First-principles data

When Ga₆P₅As in P4̄m2, no. 115 (-1% uniaxial strain along [100]) is calculated with DFT (PBEsol), the c-axis lattice parameter is 16.48 Å, the density is 4.402 g/cc, the average nearest-neighbour interatomic distance is 2.358 Å, the shortest bond length from As to its first coordination sphere is 2.414 Å, the distance from As to its farthest first-shell neighbor is 2.419 Å and the average lateral strain is 0.226 %. When hcp Cd in P63/mmc (-3% biaxial strain in the (0001) plane) is calculated with DFT (PBEsol) (remark: doubtful: the k-mesh, or the interpolation on it, may be too coarse), the c-axis lattice parameter is 5.696 Å, the density is 9.393 g/cc, the distance from Cd to its farthest first-shell neighbor is 3.286 Å and the relative change in the (0001) interplanar spacing is 1.201 %. When unstrained Cd (hcp, P63/mmc) is measured, a = 2.979, c = 5.616 Å (293 K) and the density is 8.6 g/cm³ (298 K).